Simulation summary

MgHgS2 (Cm), (010) surface, 5.7 Å film
functional: HSE06 hybrid DFT
CBM depth below vacuum: 3.20 eV

Li<sub>2</sub>NbF<sub>6</sub> (P-31m, trigonal)
functional: PBEsol+DMFT
largest screened d-shell local moment in the paramagnetic phase: 0.941 μ_B
largest unscreened (instantaneous) d-shell local moment: 1.330 μ_B

Cd8S3Se3Te2 (Pm), neutral Se-on-S antisite (site 2 of 2), 32-atom cell
functional: r²SCANh
calculated widest band gap in the vicinity of the Fermi level: 1.386 eV
calculated energy of the lowest unoccupied state relative to the highest occupied state: 1.386 eV

Cd2Zn2SeTe3 (C2)
functional: DD-RSH-CAM
calculated widest band gap in the vicinity of the Fermi level: 1.989 eV
calculated energy of the lowest unoccupied state relative to the highest occupied state: 1.989 eV

Ta<sub>4</sub>AuC<sub>3</sub> (P6<sub>3</sub>/mmc, hexagonal), indium at the gold position, 16.7% In doping
functional: HSE12s
density of states within about 0.4 eV of the Fermi energy: 0.310 states/eV per atom

LaTeSe2O(100) (P4/nmm, No. 129), 8.2 Å thick film
functional: HSE06 hybrid DFT
density of states within about 0.2 eV of the Fermi energy: 0.260 states/eV per atom

SrLaCu<sub>2</sub>As<sub>2</sub>(11-20) surface (P-3m1, trigonal), 8.3 Å thick
functional: r²SCAN+SOC
remark: doubtful: the average over energy may be far from the value at the Fermi level itself, and can even change the other way
density of states within about 0.2 eV of the Fermi energy: 0.307 states/eV per atom

scheelite-type YVO<sub>4</sub>(1 0 1) surface (I4<sub>1</sub>/a, tetragonal), 9.1 Å thick
functional: HSE06 hybrid DFT
valence band maximum below the vacuum level: 7.00 eV

LaCuGa(10-10) surface (P-62m, hexagonal), 18.2 Å thick
functional: PET-OMAD-S (machine-learned potential)
surface formation energy: 1.02 J/m2

HfTaS2Se2 (Cm, No. 8), point defect As_Se (next to 3 Ta), 1 out of 12
functional: PET-OMAD-S (machine-learned potential)
remark: doubtful: it includes the strain energy of another functional's geometry
substitutional energy: 1.22 eV

CoZnSn, thin (100)-oriented layer, slab thickness of about 10 Å, indexed in the ordered cell, Co atoms nearest the surface replaced with Cu
functional: DFT (PBEsol)
density of states within about 0.2 eV of the Fermi energy: 0.524 states/eV per atom

ZrCoSi (Pnma), Al substituting for Si, 1 in 8
functional: vdW-DF-C09
remark: doubtful: it includes the strain energy of another functional's geometry
substitutional energy: 1.42 eV

Ta<sub>2</sub>C(11-20) surface (P-31m, trigonal), 10.7 Å thick
functional: HSE06 hybrid DFT
remark: doubtful: it includes the strain energy of another functional's geometry
surface formation energy: 3.98 J/m2

Sc<sub>3</sub>AlO<sub>6</sub> (C2/m, monoclinic), titanium at the scandium position (5-fold site), 1 of 12 replaced
functional: r²SCAN+D3(BJ)-ATM
total spin moment m<sub>s</sub> of the cell: 1 μ_B
maximum atom-resolved spin moment: 0.704 μ_B

In2Ga2P3As (Cm), (010) surface, 4.0 Å film
functional: DFT (PBEsol)
valence band maximum below the vacuum level: 5.63 eV

MgCdZnSe3 (Imm2), (010) surface, 4.2 Å film
functional: HSE06 hybrid DFT
CBM depth below vacuum: 3.33 eV

B3 BeSe
functional: evGW0@r²SCAN
calculated widest band gap in the vicinity of the Fermi level: 3.758 eV
calculated energy of the lowest unoccupied state relative to the highest occupied state: 3.758 eV
expt.: band gap = 4.2 eV

CdSnPSb (P1, triclinic), bismuth at the tin position, 1 of 10 replaced
functional: DFT-LDA
remark: doubtful
substitutional energy: 1.03 eV

VP<sub>4</sub>(0 0 1) surface (C2/c, monoclinic), 10.8 Å thick
functional: MS1
work function φ: 5.03 eV

In<sub>2</sub>PAs(1 1 0) surface (P4/mmm, tetragonal), 13.9 Å thick
functional: HSE06 hybrid DFT
density of states within about 0.2 eV of the Fermi energy: 0.511 states/eV per atom

Sc<sub>5</sub>Co<sub>4</sub>Ga(1 1 0) surface (P4/mmm, tetragonal), 6.6 Å thick
functional: HSE06 hybrid DFT
total magnetic moment per atom: 0.29 μ_B/atom

SrTiN<sub>2</sub>, thin (100)-oriented layer, roughly 10 Å in thickness, outermost Ti sites occupied by Zr
functional: HSE06 hybrid DFT
valence band maximum below the vacuum level: 3.32 eV

Eu2RuH6 (Fm-3m), (110) surface, 5.2 Å film
functional: r2SCAN meta-GGA
remark: doubtful: it includes the strain energy of another functional's geometry
surface formation energy: 0.80 J/m2

Ni4Au2CuAg2 (C2/m)
functional: DFT (PBEsol)
E<sub>f</sub>: 0.13 eV per atom

Cu<sub>8</sub>Ti<sub>2</sub>Pt (C2/m, monoclinic)
functional: r2SCAN meta-GGA
density of states within about 0.4 eV of the Fermi energy: 0.534 states/eV per atom
spin polarization around the Fermi energy: 7.23 %
maximum atom-resolved spin moment: 0.454 μ_B
excess enthalpy over a mechanical mixture of C2/m Cu<sub>8</sub>Ti<sub>3</sub> and C2/m Cu<sub>8</sub>Pt<sub>3</sub>: 0.063 meV per atom

ScZr<sub>3</sub>Zn<sub>8</sub> (P3m1, trigonal), tantalum at the zirconium position (next to 12 Zn and 4 Zr), 1 of 9 replaced
functional: r2SCAN meta-GGA
substitutional energy: 0.72 eV

Sr<sub>3</sub>Ta<sub>4</sub>O<sub>12</sub> (Im-3, cubic), zirconium at the strontium position, 1 of 6 replaced
functional: MACE-MPA-0 (machine-learned potential)
substitutional energy: 4.14 eV

Ca<sub>3</sub>Ni<sub>4</sub>Si<sub>4</sub> (I-43m, cubic), neutral nickel-on-silicon antisite, 33-atom cell, μ<sub>i</sub> = μ<sub>i</sub>(pure element)
functional: r2SCAN meta-GGA
E<sub>form</sub>: 1.88 eV

Cs<sub>2</sub>TlAs(0 1 0) surface (Amm2, orthorhombic), 11.2 Å thick
functional: HSE06 hybrid DFT
CBM depth below vacuum: 1.44 eV

VCr<sub>2</sub>AlB<sub>4</sub> (Pmmm, orthorhombic), zirconium at the vanadium position, 1 of 4 replaced
functional: r2SCAN meta-GGA
substitutional energy: 1.10 eV

HfTiV<sub>2</sub>Mo<sub>8</sub> (Pmm2, orthorhombic)
functional: vdW-DF
density of states within about 0.4 eV of the Fermi energy: 1.042 states/eV per atom

RhNiSi<sub>2</sub> (P4mm, tetragonal)
functional: r2SCAN meta-GGA
E<sub>f</sub>: -0.57 eV per atom